First-principles data

compound & symmetry & system & theory & remark & result \\
\hline
Pd$_5$Cu$_3$ & Cmmm, #65 & point defect Vac$_{\mathrm{Pd}}$[0] (site 2 of 3), 32-atom cell, Pd-rich & HSE06 hybrid DFT & doubtful: it includes the strain energy of another functional's geometry & E$_{form}$ 1.32 eV \\
ZnMoN$_2$ (11-20) surface & P6$_3$mc, #186 & 4.3 Å film & PET-OMat-S (machine-learned potential) & - & surface energy 1.76 J/m² \\
Pt3Te8 & R-3 & (0001) surface, 3.6 Å film & r2SCAN+SOC & - & valence band maximum below the vacuum level 4.07 eV \\
ordered Mg$_{0.25}$Cd$_{0.75}$S$_{0.75}$Se$_{0.25}$ (11-20) surface & P3m1, #156 & 6.2 Å film & DFT-LDA & - & valence band maximum below the vacuum level 6.13 eV \\
VPtSSe$_3$ & Cm, #8 & two-dimensional crystal, 1 layer & HSE06+D3(BJ) & doubtful: this k-mesh is coarse for a metal & E$_{vac}$ − E$_{CBM}$ 5.06 eV \\
SrAg$_2$Te$_2$ (10-11) surface & P-3m1, #164 & 10.6 Å film & HSE06 hybrid DFT & - & surface energy 0.19 J/m² \\
Cu2HfS2Se & P-1 & P substituting for Se, 1 in 4 & TASK & - & calculated largest gap near E$_F$ 0.928 eV; calculated E$_{gap}$ (HOMO-LUMO) 0.000 eV \\
BaCa$_2$Au$_2$ & Cmc2$_1$, #36 & point defect Vac$_{\mathrm{Au}}$[0] (7-fold site), 30-atom cell & r2SCAN meta-GGA & - & mean density of states in a window of roughly ±0.4 eV centred on E$_F$ 0.701 states/eV per atom \\